rev-vdW-DF2 predicts that the reaction chd* → cyclo[CH2CHCHCHCHCH]* + H* on Ru(0001) precovered with 1.9 (EtCp) per nm² (1.59 nm² cell, chd: 1,3-cyclohexadiene) has a C-H distance in the transition state (breaking bond) of 1.34 Å, a magnitude of the transition state's imaginary frequency (rigid slab) of 266 cm-1, a net Bader charge on the adsorbate in the transition state of -0.47 e and a zero-point correction to the forward barrier of -0.11 eV.